MACE-MPA-0+D3(BJ) (machine-learned potential) predicts that Pt3HfS8 (No. 164) ((0001)-plane biaxial strain: -1.5%) has a frequency of the lowest Γ-point optical mode (negative values denote imaginary frequencies) of 20.00 cm^-1. SevenNet-0 (machine-learned potential) predicts that Pd4Mo (No. 166) ((0001)-plane biaxial strain: +0.75%) has a frequency of the lowest Γ-point optical mode (negative values denote imaginary frequencies) of 51.97 cm^-1. r2SCAN predicts that Be4CdS4Se (No. 119) has a frequency of the lowest Γ-point optical mode (negative values denote imaginary frequencies) of 62.83 cm^-1, a relative permittivity ε_r (electronic contribution, averaged over directions) of 5.263, a directionally averaged long-wavelength refractive index of 2.294 and a n_e − n_o of 0.054. r2SCAN gives Pd2BaP4 (No. 139) a frequency of the lowest Γ-point optical mode (negative values denote imaginary frequencies) of 75.52 cm^-1. MACE-MPA-0 (machine-learned potential) predicts that AuTaHf (No. 129) has a frequency of the lowest Γ-point optical mode (negative values denote imaginary frequencies) of 67.22 cm^-1. PBEsol predicts that Ni3Ga (I4/mmm) has a frequency of the lowest Γ-point optical mode (negative values denote imaginary frequencies) of 197.9 cm^-1, a basal-plane resistivity due to electron-phonon scattering at 300 K of 12.28 μΩ-cm, a phonon contribution to the c-axis resistivity at 300 K of 7.244 μΩ-cm, an electron-phonon mass enhancement parameter λ of 0.161 and a conduction-electron mean free path at 300 K of 10.05 nm. MACE-MPA-0 (machine-learned potential) predicts that AlCuSe2 (No. 84) (+2.25% biaxial (001) strain at constant perpendicular cell length) has a frequency of the lowest Γ-point optical mode (negative values denote imaginary frequencies) of 17.80 cm^-1. r2SCAN gives SnIn2CdN4 (No. 121) a frequency of the lowest Γ-point optical mode (negative values denote imaginary frequencies) of 110.1 cm^-1. r2SCAN gives NaBZrO4 (No. 82) a frequency of the lowest Γ-point optical mode (negative values denote imaginary frequencies) of 119.4 cm^-1. r2SCAN predicts that Al2AuNb (No. 123) (+2% biaxial (100) strain at constant perpendicular cell length) has a frequency of the lowest Γ-point optical mode (negative values denote imaginary frequencies) of 65.01 cm^-1. PET-MAD-S 1.6 (machine-learned potential) predicts that AlRuZr4N2 (No. 187) has a frequency of the lowest Γ-point optical mode (negative values denote imaginary frequencies) of 62.85 cm^-1. r2SCAN+D3(BJ) predicts that AsSeCl (P3m1) (-1.5% biaxial strain in the (0001) plane) has a frequency of the lowest Γ-point optical mode (negative values denote imaginary frequencies) of 100.5 cm^-1. LDA predicts that Ba2ZrTiN4 (P4mm) (-1.2% biaxial strain in the (001) plane) has a frequency of the lowest Γ-point optical mode (negative values denote imaginary frequencies) of 78.86 cm^-1. PBEsol gives Hf2B3C (No. 44) a frequency of the lowest Γ-point optical mode (negative values denote imaginary frequencies) of 120.8 cm^-1. HSE06 predicts that kotulskite (PdTe) (uniaxial ε_[0001] = -2.25%, ε_⊥ = 0) has a frequency of the lowest Γ-point optical mode (negative values denote imaginary frequencies) of 76.50 cm^-1. GFN1-xTB (tight binding) predicts that RuO2 (P42/mnm) (+3% biaxial strain in the (110) plane) has a frequency of the lowest Γ-point optical mode (negative values denote imaginary frequencies) of 111.5 cm^-1. r2SCAN gives Al3InN3As (No. 160) a frequency of the lowest Γ-point optical mode (negative values denote imaginary frequencies) of 81.18 cm^-1. PBEsol gives hexagonal Na3Sb (No. 194) (under an applied pressure of 2 GPa) a frequency of the lowest Γ-point optical mode (negative values denote imaginary frequencies) of 41.49 cm^-1. r2SCAN gives AgCuAl2O4 (P-6m2) (-1% biaxial strain in the (0001) plane) a frequency of the lowest Γ-point optical mode (negative values denote imaginary frequencies) of 62.81 cm^-1, a mean κ_lat (T = 300 K) of 46.97 W/m·K, an in-plane (⊥ c) lattice thermal conductivity at 300 K of 53.21 W/m·K, a lattice thermal conductivity parallel to c (300 K) of 34.49 W/m·K and an average lattice thermal conductivity of the isotopically pure crystal at 300 K of 47.62 W/m·K. SevenNet-l3i5 (machine-learned potential) gives PdKCs2Cl5F (No. 8) (lattice parameters set to Rb2KPdCl5F values) a frequency of the lowest Γ-point optical mode (negative values denote imaginary frequencies) of 40.38 cm^-1. r2SCAN predicts that Pd3Cu2Ge (Cmmm) (-3% uniaxial strain along [010], other dimensions held) has a frequency of the lowest Γ-point optical mode (negative values denote imaginary frequencies) of 94.61 cm^-1. MACE-MPA-0 (machine-learned potential) predicts that HgCu2GeS2Te2 (No. 42) has a frequency of the lowest Γ-point optical mode (negative values denote imaginary frequencies) of 26.04 cm^-1. HSE06+D3 predicts that orthorhombic Sb2Se3 (Pnma) (-1% biaxial strain in the (100) plane) has a frequency of the lowest Γ-point optical mode (negative values denote imaginary frequencies) of 15.97 cm^-1. HSE06 predicts that Sc2CuO (No. 160) (+3% biaxial (0001) strain at constant perpendicular cell length) has a frequency of the lowest Γ-point optical mode (negative values denote imaginary frequencies) of 135.6 cm^-1.